Pt<sub>5</sub>Fe<sub>2</sub>Hf in I4/mmm
functional: r2SCAN
remark: the crystal is unstable
energy released in the reaction with solid sulfur: 0.89 eV per S atom

AlPt<sub>8</sub>Fe<sub>3</sub> in C2/m
functional: r2SCAN
remark: the crystal is unstable
energy released in the reaction with solid sulfur: 0.93 eV per S atom

NiP in Cmc2<sub>1</sub>
functional: r2SCAN
remark: the crystal is unstable
energy released in the reaction with solid sulfur: 0.48 eV per S atom

CoFeP in Pnma
functional: r2SCAN
energy released in the reaction with solid sulfur: 0.82 eV per S atom
first-step sulfur uptake by weight of starting material: 44.0 %